Computed values

HSE predicts that Sc2W2C3(001) surface in C2/m (5.2 Å thick) has a workfunction of 4.77 eV.